Relaxed structures from a DFT study of the reaction SiF4(g) → SiF3* + F* (dissociative adsorption) at neighbouring atoms of two dimers in one row (bare Si and bare Si) on otherwise H-covered Si(001)-2×1

They can include metastable forms and reference structures, such as a clean host or a free molecule. Learned potentials proposed many of the starting structures, and made any amorphous part.

A slab (F4H46Si113), relaxed in r2SCAN+rVV10 with the first 64 atoms held:
163
Lattice="15.3748 0 0 0 15.3748 0 0 0 25" pbc="T T F"
H 1.922 0.789 6
H 5.766 0.789 6
H 9.609 0.789 6
H 13.453 0.789 6
H 1.922 3.055 6
H 5.766 3.055 6
H 9.609 3.055 6
H 13.453 3.055 6
H 1.922 4.633 6
H 5.766 4.633 6
H 9.609 4.633 6
H 13.453 4.633 6
H 1.922 6.899 6
H 5.766 6.899 6
H 9.609 6.899 6
H 13.453 6.899 6
H 1.922 8.476 6
H 5.766 8.476 6
H 9.609 8.476 6
H 13.453 8.476 6
H 1.922 10.742 6
H 5.766 10.742 6
H 9.609 10.742 6
H 13.453 10.742 6
H 1.922 12.32 6
H 5.766 12.32 6
H 9.609 12.32 6
H 13.453 12.32 6
H 1.922 14.586 6
H 5.766 14.586 6
H 9.609 14.586 6
H 13.453 14.586 6
Si 1.922 1.922 6.968
Si 5.766 1.922 6.968
Si 9.609 1.922 6.968
Si 13.453 1.922 6.968
Si 1.922 5.766 6.968
Si 5.766 5.766 6.968
Si 9.609 5.766 6.968
Si 13.453 5.766 6.968
Si 1.922 9.609 6.968
Si 5.766 9.609 6.968
Si 9.609 9.609 6.968
Si 13.453 9.609 6.968
Si 1.922 13.453 6.968
Si 5.766 13.453 6.968
Si 9.609 13.453 6.968
Si 13.453 13.453 6.968
Si 0 1.922 8.327
Si 3.844 1.922 8.327
Si 7.687 1.922 8.327
Si 11.531 1.922 8.327
Si 0 5.766 8.327
Si 3.844 5.766 8.327
Si 7.687 5.766 8.327
Si 11.531 5.766 8.327
Si 0 9.609 8.327
Si 3.844 9.609 8.327
Si 7.687 9.609 8.327
Si 11.531 9.609 8.327
Si 0 13.453 8.327
Si 3.844 13.453 8.327
Si 7.687 13.453 8.327
Si 11.531 13.453 8.327
Si 3.876 0 9.683
Si 7.655 0 9.684
Si 11.567 0 9.681
Si 15.343 0 9.683
Si 3.876 3.843 9.683
Si 7.655 3.844 9.684
Si 11.566 3.843 9.681
Si 15.343 3.843 9.683
Si 3.876 7.687 9.684
Si 7.655 7.688 9.687
Si 11.56 7.688 9.687
Si 15.341 7.687 9.684
Si 3.876 11.531 9.684
Si 7.655 11.53 9.686
Si 11.561 11.53 9.686
Si 15.342 11.531 9.683
Si 1.922 0 10.958
Si 9.612 0.003 10.954
Si 1.922 3.843 10.957
Si 9.612 3.843 10.955
Si 1.921 7.687 10.958
Si 9.606 7.69 10.968
Si 1.921 11.531 10.958
Si 9.607 11.528 10.966
Si 5.764 0.002 11.123
Si 13.455 0.001 11.123
Si 5.765 3.842 11.124
Si 13.455 3.842 11.123
Si 5.764 7.687 11.127
Si 13.452 7.686 11.125
Si 5.764 11.529 11.127
Si 13.453 11.532 11.124
Si 1.922 1.922 12.274
Si 9.611 1.923 12.27
Si 1.921 5.765 12.273
Si 9.613 5.764 12.274
Si 1.922 9.609 12.275
Si 9.613 9.61 12.298
Si 1.922 13.453 12.274
Si 9.615 13.455 12.271
Si 5.765 1.922 12.527
Si 13.453 1.922 12.526
Si 5.76 5.764 12.525
Si 13.454 5.762 12.524
Si 5.754 9.608 12.53
Si 13.456 9.609 12.525
Si 5.758 13.454 12.522
Si 13.455 13.456 12.523
Si 0.109 1.922 13.766
Si 3.734 1.921 13.768
Si 7.799 1.922 13.763
Si 11.422 1.923 13.765
Si 0.107 5.764 13.765
Si 3.731 5.765 13.767
Si 7.79 5.756 13.76
Si 11.426 5.762 13.766
Si 0.108 9.608 13.765
Si 3.728 9.607 13.776
Si 7.771 9.602 13.784
Si 11.437 9.607 13.777
Si 0.108 13.454 13.766
Si 3.732 13.453 13.77
Si 7.789 13.469 13.754
Si 11.427 13.458 13.764
Si 8.427 7.674 14.936
Si 8.432 11.541 14.91
Si 0.717 0 14.987
Si 3.125 0.001 14.989
Si 8.407 0.005 14.986
Si 10.815 0.002 14.985
Si 0.717 3.843 14.986
Si 3.125 3.843 14.987
Si 8.406 3.841 14.986
Si 10.814 3.843 14.986
Si 0.712 7.685 14.984
Si 3.119 7.683 14.99
Si 10.822 7.683 14.986
Si 0.712 11.531 14.984
Si 3.12 11.532 14.989
Si 10.827 11.535 14.983
H 0.18 0 16.38
H 3.66 0.001 16.382
H 7.869 0.004 16.378
H 11.349 0.002 16.379
H 0.18 3.843 16.379
H 3.66 3.844 16.381
H 7.868 3.84 16.379
H 11.349 3.842 16.38
H 0.175 7.686 16.378
H 3.644 7.675 16.386
H 11.348 7.676 16.383
H 0.176 11.531 16.378
H 3.64 11.544 16.388
H 11.344 11.546 16.382
F 5.841 9.564 16.576
Si 6.436 10.189 17.88
F 6.228 11.735 17.869
F 7.957 9.856 17.987
F 5.694 9.58 19.11
